Computed values

Q: What does HSE12 give for a (010)-oriented surface of barium selenide Ba2Se3 (No. 36) (slab thickness = 4.4 Å)?
A: The theoretical energy band gap is 3.2 eV.

Q: What does HSE03 give for a (100) surface slab of Mn2YGeSi (~8 Å thick, outermost Mn replaced by Cr)?
A: The theoretical energy band gap is 0.0 eV.